First-principles data

## RhZnSr3O6 (space group R-3c, no. 167)
DFT (r2SCAN) results
Re(ε) at 633 nm: 3.9
imaginary dielectric function ε2(633 nm): 0.89

## RuMg23La6 (space group Fm-3m, no. 225)
DFT (r2SCAN) results
Re(ε) at 633 nm: -15
imaginary dielectric function ε2(633 nm): 22